crystal & symmetry & system & theory & remark & result & expt. \\
\hline
FeCoSi & - & (010) slab, ca. 7 Å thick, outermost cobalt exchanged for rhodium & HSE06 & - & net magnetic moment 1.15 μB per atom & - \\
Sc₄Ag₂CuAl(112̄0) surface & R3̄m, no. 166 & film 9.5 angstroms in thickness & HISS & - & density of states within about 0.2 eV of the Fermi level 0.500 states/eV per atom & - \\
NbMoCo₄(101̄0) surface & P3̄m1, no. 164 & film 12.1 angstroms in thickness & HSE06 & doubtful: it includes the strain energy of another functional's geometry & surface energy 2.49 J/m² & - \\
Ca₄PbGeO₈ & Cmmm, no. 65 & - & PBEsol+D3(BJ) & - & mean electron effective mass 0.43 electron masses & - \\
HfZrGa₂(110) surface & I4₁md, no. 109 & film 8.1 angstroms in thickness & TM & doubtful: it includes the strain energy of another functional's geometry & surface energy 2.06 J/m² & - \\
La₅As₄Sb & Immm, no. 71 & V_Sb× defect, 50-site supercell, all Δμ = 0 relative to the elemental phases & PBEsol & - & formation energy 2.20 eV & - \\
Sc₄Pt₂AuAg & R3̄m, no. 166 & - & PBEsol & - & volume 18.1 Å³ per atom & - \\
In₄S₅Br & - & two-dimensional (2D) nanosheet, large pair separation & HSE06 & - & computed widest gap near the Fermi level 2.059 eV; computed gap between filled and empty levels 0.336 eV & - \\
In₃Al₃N₄P₂ & P1, no. 1 & V_N× defect (next to 1 Al), 24-site supercell & HSE06 & - & computed gap between filled and empty levels 0.000 eV & - \\
beta-gallium(III) oxide & - & Rh_Ga defect (6-fold site), site fraction 1/12 & r2SCAN+SOC & - & substitution energy 3.04 eV & - \\
Ba₆Pt₂Au & P3̄1m, no. 162 & Sr_Ba defect, site fraction 1/18 & r2SCAN+SOC & - & density of states within about 0.4 eV of the Fermi level 0.667 states/eV per atom & - \\
Ti₄Ga₂CN & P3̄m1, no. 164 & - & LDA & - & density of states within about 0.4 eV of the Fermi level 0.407 states/eV per atom & - \\
Na₂LiCoH₆(110) surface & Fm3̄m, no. 225 & film 4.9 angstroms in thickness & LDA & - & electron affinity 2.15 eV & - \\
lanthanum diselenide(100) surface & Immm, no. 71 & film 4.3 angstroms in thickness & LDA & - & electron affinity 3.66 eV & - \\
lithium manganese phosphate & Cmcm, no. 63 & - & DD-r2SCANH & not the ground state & computed widest gap near the Fermi level 6.444 eV; computed gap between filled and empty levels 6.444 eV; largest spin moment on one atom 4.648 μB & LiMnPO4 (olivine, Pnma): ordered moment 5.2 μB (for Mn, neutron diffraction) \\
CaSc₂Pd₂(100) surface & P4/mbm, no. 127 & film 11.7 angstroms in thickness & HSE06 & doubtful: it includes the strain energy of another functional's geometry & surface energy 1.11 J/m² & - \\